GGA-PBEsol gives neutral tantalum on the niobium site (Ta_Nb) (site 4 of 5) in RhNb₁₄Ta (space group P4/mmm) (supercell size: 32 atoms, reference: pure elements) a defect formation energy of 0.07 eV. SevenNet-l3i5 (machine-learned potential) predicts that neutral titanium on the gold site (Ti_Au) in AuFe₄Ti (space group F-43m) (supercell size: 24 atoms, reference: pure elements) has a defect formation energy of -1.76 eV. r2SCAN meta-GGA gives a neutral missing oxygen atom (v_O) in SrB₂PbO₆ (space group R-3) (supercell size: 40 atoms, reference: pure elements) a defect formation energy of 3.18 eV. r2SCAN+SOC predicts that a neutral tantalum self-interstitial (Taᵢ) in Ru₃TaB (space group Pm-3m) (supercell size: 40 atoms, reference: pure elements) (remark: doubtful: it includes the strain energy of another functional's geometry) has a defect formation energy of 4.85 eV. PET-OMAD-S (machine-learned potential) predicts that a neutral missing germanium atom (v_Ge) (site 2 of 2) in Ge₃Si₅ (space group P-4m2) (32-atom host supercell, Ge-rich regime) has a defect formation energy of 3.08 eV. GGA-PBEsol predicts that a neutral missing oxygen atom (v_O) (site 2 of 3) in BaO₆Br₂ (space group C2/c) (supercell size: 36 atoms, reference: pure elements) has a defect formation energy of 0.92 eV. r2SCAN+D3(BJ) gives a neutral missing titanium atom (v_Ti) (14-fold site) in Ti₃GeN (space group Cmcm) (supercell size: 30 atoms, reference: pure elements) a defect formation energy of 3.52 eV. GGA-PBEsol gives a neutral Cd vacancy (site 4 of 4) in Cd4SnS4Se (space group Cm) (30-atom cell, from the pure elements) a defect formation energy of 1.10 eV. r2SCAN meta-GGA predicts that a neutral missing silver atom (v_Ag) (8-fold site) in CuAg₄Mg₅ (space group P4/mmm) (supercell size: 40 atoms, reference: pure elements) has a defect formation energy of 0.81 eV. r2SCAN+SOC predicts that neutral carbon at an interstitial site (Cᵢ) in Sc₃Se (space group P1) (32-atom host supercell, Sc-rich regime) (remark: doubtful: it includes the strain energy of another functional's geometry) has a defect formation energy of -0.62 eV. HSE06 hybrid DFT gives neutral carbon on the nitrogen site (C_N) (site 2 of 3) in ZrHf₅C₃N₃ (space group P3m1) (supercell size: 36 atoms, reference: pure elements) (remark: doubtful: it includes the strain energy of another functional's geometry) a defect formation energy of 1.14 eV. GGA-PBEsol predicts that a neutral missing nitrogen atom (v_N) (site 1 of 5) in W₂Ta₃N₅ (space group Amm2) (supercell size: 50 atoms, reference: pure elements) has a defect formation energy of 2.45 eV. optB88-vdW gives a neutral missing fluorine atom (v_F) (site 1 of 3) in MgB₂F₈ (space group C2/m) (supercell size: 33 atoms, reference: pure elements) (remark: doubtful: it includes the strain energy of another functional's geometry) a defect formation energy of 6.63 eV. WC gives a neutral missing gold atom (v_Au) (site 1 of 4) in Al₃Au₈La₃ (space group P-1) (supercell size: 28 atoms, reference: pure elements) (remark: doubtful: it includes the strain energy of another functional's geometry) a defect formation energy of 1.34 eV. GGA-PBEsol predicts that neutral aluminum on the nickel site (Al_Ni) in Al₄CuNi₂Co (space group R-3m) (supercell size: 32 atoms, reference: pure elements) has a defect formation energy of 2.02 eV. DFT-LDA gives a neutral missing titanium atom (v_Ti) in TiCsTe₂ (space group C2/c) (supercell size: 32 atoms, reference: pure elements) (remark: doubtful: it includes the strain energy of another functional's geometry) a defect formation energy of 1.70 eV. r2SCAN+SOC predicts that neutral platinum on the silicon site (Pt_Si) (site 2 of 3) in Pt₃RuCa₂Si₄ (space group P-4m2) (supercell size: 30 atoms, reference: pure elements) (remark: doubtful: it includes the strain energy of another functional's geometry) has a defect formation energy of 0.85 eV. TM predicts that neutral helium at an interstitial site (Heᵢ) in HfLaGe₃ (space group P6₃/mmc) (supercell size: 30 atoms, reference: pure elements) (remark: doubtful: it includes the strain energy of another functional's geometry) has a defect formation energy of 2.04 eV. r2SCAN meta-GGA predicts that a neutral missing chromium atom (v_Cr) (site 1 of 2) in Cr₂AgScO₈ (space group I-4m2) (supercell size: 36 atoms, reference: pure elements) (remark: doubtful) has a defect formation energy of 10.01 eV. r2SCAN+D3(BJ) predicts that a neutral missing magnesium atom (v_Mg) (site 4 of 5) in In₃RhMg₁₂ (space group P4/mmm) (supercell size: 32 atoms, reference: pure elements) (remark: doubtful: it includes the strain energy of another functional's geometry) has a defect formation energy of 1.07 eV. r2SCAN meta-GGA gives a neutral missing nickel atom (v_Ni) (site 1 of 2) in Ni₆PtCo (space group P-6m2) (supercell size: 24 atoms, reference: pure elements) a defect formation energy of 1.17 eV. r2SCAN meta-GGA gives neutral hydrogen at an interstitial site (Hᵢ) in Sn₂Sc₅Sb (space group I4/mcm) (supercell size: 32 atoms, reference: pure elements) a defect formation energy of -1.08 eV. DFT-LDA gives a neutral oxygen self-interstitial (Oᵢ) in TiCsO₆I (space group P312) (supercell size: 27 atoms, reference: pure elements) (remark: doubtful: it includes the strain energy of another functional's geometry) a defect formation energy of 0.27 eV. DFT-LDA gives a neutral missing tellurium atom (v_Te) (2-fold site) in aluminum telluride (Al₂Te₃) (space group I4₁md) (40-atom host supercell, Te-rich regime) a defect formation energy of 2.35 eV.